Simulation summary

According to r2SCAN + T-matrix and Boltzmann transport, Ga on C's site in 3C-SiC (F-43m) (charge +2, 3 unpaired electrons, no free-carrier scattering) (remark: this method missed its lab check on dopants that give free carriers; the defect's scattering is probably a little low; leaves out scattering by the defect's spin or reorientation; may not be converged in the phonon mesh) has a defect concentration nd that lowers κL by 10% at room temperature of 2.2e+18 per cm³ and a defect concentration nd that lowers κL by 50% at room temperature of 5.8e+19 per cm³.